Computed values

Within SevenNet-0 (machine-learned potential), Ba₃PbSn₂O₉ [P-3m1] is found to have a C44 of 73.93 GPa, a polycrystalline Poisson's ratio ν (Hill average) of 0.253, a polycrystalline P-wave velocity of 5.470 km s⁻¹, a S-wave velocity of the polycrystalline material of 3.145 km s⁻¹ and a θD^el of 418.9 K.

Within PET-OMAD-S (machine-learned potential), Li2BeSiSe4 [I-4] is found to have a C44 of 30.46 GPa, a polycrystalline Poisson's ratio ν (Hill average) of 0.307, a polycrystalline P-wave velocity of 4.269 km s⁻¹, a S-wave velocity of the polycrystalline material of 2.251 km s⁻¹ and a θD^el of 272.9 K.

Within PET-OMat-S (machine-learned potential), Ta₂W₄Mo [R-3m] is found to have a C44 of 114.7 GPa, a polycrystalline Poisson's ratio ν (Hill average) of 0.321, a polycrystalline P-wave velocity of 4.858 km s⁻¹, a S-wave velocity of the polycrystalline material of 2.494 km s⁻¹ and a θD^el of 325.9 K.

TiWAu [P-3m1] was studied in PET-OMAD-S (machine-learned potential), where its C44 equals 51.57 GPa, its polycrystalline Poisson's ratio ν (Hill average) equals 0.386, its polycrystalline P-wave velocity equals 4.128 km s⁻¹, its S-wave velocity of the polycrystalline material equals 1.777 km s⁻¹ and its θD^el equals 237.6 K.

Ti₄WCu₃ [P4/mmm] was studied in EAM (force field), where its C44 equals 87.42 GPa, its polycrystalline Poisson's ratio ν (Hill average) equals 0.328, its polycrystalline P-wave velocity equals 5.146 km s⁻¹, its S-wave velocity of the polycrystalline material equals 2.607 km s⁻¹ and its θD^el equals 350.6 K.

Within DFT-LDA, Ga₄Te₃Se [P3m1] is found to have a C44 of 10.23 GPa and a polycrystalline Poisson's ratio ν (Hill average) of 0.247.

MgZn₃Se₄ [P-4m2] was studied in SevenNet-l3i5 (machine-learned potential), where its C44 equals 25.54 GPa, its polycrystalline Poisson's ratio ν (Hill average) equals 0.344, its polycrystalline P-wave velocity equals 4.121 km s⁻¹, its S-wave velocity of the polycrystalline material equals 2.012 km s⁻¹ and its θD^el equals 231.8 K.

InGa2AlAs4 [I-4] was studied in PET-OMAD-S (machine-learned potential), where its C44 equals 42.20 GPa, its polycrystalline Poisson's ratio ν (Hill average) equals 0.278, its estimated Vickers hardness (empirical correlation) equals 4.835 GPa, its polycrystalline P-wave velocity equals 4.553 km s⁻¹, its S-wave velocity of the polycrystalline material equals 2.527 km s⁻¹ and its θD^el equals 290.3 K.

ScTaC₂ [R3m] was studied in SevenNet-0 (machine-learned potential) (remark: doubtful: the cell is unstable against strain in DFT), where its C44 equals 73.15 GPa, its polycrystalline Poisson's ratio ν (Hill average) equals 0.317, its polycrystalline P-wave velocity equals 6.113 km s⁻¹, its S-wave velocity of the polycrystalline material equals 3.164 km s⁻¹ and its θD^el equals 457.7 K.

Within PET-OMat-S (machine-learned potential), Mg₃Pd₂CuGa₃ [P-62m] is found to have a C44 of 46.81 GPa, a polycrystalline Poisson's ratio ν (Hill average) of 0.306, a polycrystalline P-wave velocity of 4.509 km s⁻¹, a S-wave velocity of the polycrystalline material of 2.383 km s⁻¹ and a θD^el of 312.2 K.

Within SevenNet-l3i5 (machine-learned potential), ScTa₃Zr₂ [P-62m] is found to have a C44 of 26.36 GPa, a polycrystalline Poisson's ratio ν (Hill average) of 0.418, a polycrystalline P-wave velocity of 4.051 km s⁻¹, a S-wave velocity of the polycrystalline material of 1.517 km s⁻¹ and a θD^el of 186.5 K.

Na2TlPO4 [I-42m] was studied in MACE-MPA-0 (machine-learned potential) (remark: doubtful: the cell is unstable against strain in DFT), where its C44 equals 9.08 GPa, its polycrystalline Poisson's ratio ν (Hill average) equals 0.381, its polycrystalline P-wave velocity equals 3.707 km s⁻¹, its S-wave velocity of the polycrystalline material equals 1.626 km s⁻¹ and its θD^el equals 220.6 K.

Within PET-MAD-S 1.6 (machine-learned potential), RbK2H2F [I4/mmm] is found to have a C44 of 9.81 GPa, a polycrystalline Poisson's ratio ν (Hill average) of 0.223, a polycrystalline P-wave velocity of 3.995 km s⁻¹, a S-wave velocity of the polycrystalline material of 2.386 km s⁻¹ and a θD^el of 279.8 K.

Ta₂NbN₃ [P-62c] was studied in PET-OMat-S (machine-learned potential), where its C44 equals 188.9 GPa, its polycrystalline Poisson's ratio ν (Hill average) equals 0.258, its polycrystalline P-wave velocity equals 6.736 km s⁻¹, its S-wave velocity of the polycrystalline material equals 3.850 km s⁻¹ and its θD^el equals 562.0 K.

CuBTe₂ [I-42d] was studied in PET-OMAD-S (machine-learned potential), where its C44 equals 53.45 GPa, its polycrystalline Poisson's ratio ν (Hill average) equals 0.277, its polycrystalline P-wave velocity equals 4.543 km s⁻¹, its S-wave velocity of the polycrystalline material equals 2.523 km s⁻¹ and its θD^el equals 301.8 K.

Within PET-OMat-S (machine-learned potential), V₂GeN [P6₃/mmc] is found to have a C44 of 112.1 GPa, a polycrystalline Poisson's ratio ν (Hill average) of 0.285, a polycrystalline P-wave velocity of 6.668 km s⁻¹, a S-wave velocity of the polycrystalline material of 3.658 km s⁻¹ and a θD^el of 533.4 K.

Ag₂ZnSiTe₄ [I-42m] was studied in PET-OMat-S (machine-learned potential), where its C44 equals 21.64 GPa, its highest zone-center phonon frequency of the computed cell equals 325.6 cm⁻¹, its polycrystalline Poisson's ratio ν (Hill average) equals 0.326, its polycrystalline P-wave velocity equals 3.318 km s⁻¹, its S-wave velocity of the polycrystalline material equals 1.688 km s⁻¹ and its θD^el equals 179.5 K.

Within MACE-MPA-0 (machine-learned potential), ScTiPd₄Al₂ [P4/mmm] is found to have a C44 of 58.89 GPa, a polycrystalline Poisson's ratio ν (Hill average) of 0.418, a polycrystalline P-wave velocity of 4.617 km s⁻¹, a S-wave velocity of the polycrystalline material of 1.736 km s⁻¹ and a θD^el of 233.5 K.

Within r²SCAN, SrCaAuP [F-43m] is found to have a C44 of 17.09 GPa, a polycrystalline Poisson's ratio ν (Hill average) of 0.284, a polycrystalline P-wave velocity of 3.872 km s⁻¹, a S-wave velocity of the polycrystalline material of 2.125 km s⁻¹ and a θD^el of 242.3 K.

Y₆TeS₁₂ [R-3] was studied in PET-OMat-S (machine-learned potential), where its C44 equals 12.90 GPa, its polycrystalline Poisson's ratio ν (Hill average) equals 0.420, its polycrystalline P-wave velocity equals 4.429 km s⁻¹, its S-wave velocity of the polycrystalline material equals 1.648 km s⁻¹ and its θD^el equals 192.9 K.

ZrCuAg [P4/nmm] was studied in MACE-MPA-0 (machine-learned potential) (remark: doubtful: it relaxed to a cell whose proportions differ from the given one's by over 8%), where its C44 equals 53.08 GPa, its polycrystalline Poisson's ratio ν (Hill average) equals 0.353, its polycrystalline P-wave velocity equals 4.008 km s⁻¹, its S-wave velocity of the polycrystalline material equals 1.910 km s⁻¹ and its θD^el equals 244.8 K.

Within WC, TiIrP [F-43m] is found to have a C44 of 89.43 GPa, a polycrystalline Poisson's ratio ν (Hill average) of 0.346, a polycrystalline P-wave velocity of 5.549 km s⁻¹, a S-wave velocity of the polycrystalline material of 2.695 km s⁻¹ and a θD^el of 358.7 K.

TaNb2Mn3 [P4/mmm] was studied in PET-OMat-S (machine-learned potential), where its C44 equals 71.89 GPa, its polycrystalline Poisson's ratio ν (Hill average) equals 0.309, its polycrystalline P-wave velocity equals 5.786 km s⁻¹, its S-wave velocity of the polycrystalline material equals 3.042 km s⁻¹ and its θD^el equals 415.9 K.

Within MACE-MPA-0 (machine-learned potential), TiV5Sb2 [P-4m2] is found to have a C44 of 49.77 GPa, a polycrystalline Poisson's ratio ν (Hill average) of 0.314, a polycrystalline P-wave velocity of 5.742 km s⁻¹, a S-wave velocity of the polycrystalline material of 2.992 km s⁻¹ and a θD^el of 399.4 K.

Within PET-OMAD-S (machine-learned potential), LaRu2As2 [I4/mmm] is found to have a C44 of 53.03 GPa, a polycrystalline Poisson's ratio ν (Hill average) of 0.285, a polycrystalline P-wave velocity of 4.693 km s⁻¹, a S-wave velocity of the polycrystalline material of 2.574 km s⁻¹ and a θD^el of 324.1 K.

Within SevenNet-0 (machine-learned potential), ZrTi₂B₂ [I4/mmm] is found to have a C44 of 75.63 GPa, a polycrystalline Poisson's ratio ν (Hill average) of 0.281, a polycrystalline P-wave velocity of 6.496 km s⁻¹, a S-wave velocity of the polycrystalline material of 3.583 km s⁻¹ and a θD^el of 505.3 K.

Ga₄BAs₄Sb [R3m] was studied in GGA-PBEsol, where its C44 equals 37.61 GPa, its polycrystalline Poisson's ratio ν (Hill average) equals 0.263, its estimated Vickers hardness (empirical correlation) equals 5.949 GPa, its polycrystalline P-wave velocity equals 4.768 km s⁻¹, its S-wave velocity of the polycrystalline material equals 2.705 km s⁻¹ and its θD^el equals 319.9 K.

Within MACE-MPA-0 (machine-learned potential), Au₅Cu₄ [I4/mmm] is found to have a C44 of 58.96 GPa, a polycrystalline Poisson's ratio ν (Hill average) of 0.402, a polycrystalline P-wave velocity of 3.403 km s⁻¹, a S-wave velocity of the polycrystalline material of 1.376 km s⁻¹ and a θD^el of 185.8 K.

Within MACE-MPA-0 (machine-learned potential), Pd₂CuAl₃ [P-3m1] is found to have a C44 of 31.24 GPa, a polycrystalline Poisson's ratio ν (Hill average) of 0.387, a polycrystalline P-wave velocity of 5.136 km s⁻¹, a S-wave velocity of the polycrystalline material of 2.208 km s⁻¹ and a θD^el of 308.7 K.

NiAg4 [I4/m] was studied in PET-OMat-S (machine-learned potential), where its C44 equals 42.15 GPa, its highest zone-center phonon frequency of the computed cell equals 176.2 cm⁻¹, its polycrystalline Poisson's ratio ν (Hill average) equals 0.388, its polycrystalline P-wave velocity equals 3.666 km s⁻¹, its S-wave velocity of the polycrystalline material equals 1.566 km s⁻¹ and its θD^el equals 207.9 K.

CoPt₇ [I4/mmm] was studied in EAM (force field), where its C44 equals 91.56 GPa, its polycrystalline Poisson's ratio ν (Hill average) equals 0.382, its polycrystalline P-wave velocity equals 4.333 km s⁻¹, its S-wave velocity of the polycrystalline material equals 1.891 km s⁻¹ and its θD^el equals 260.7 K.

Within SevenNet-0 (machine-learned potential), LaMn₂AlGaC [P4mm] is found to have a C44 of 57.56 GPa, a polycrystalline Poisson's ratio ν (Hill average) of 0.327, a polycrystalline P-wave velocity of 5.382 km s⁻¹, a S-wave velocity of the polycrystalline material of 2.728 km s⁻¹ and a θD^el of 368.1 K.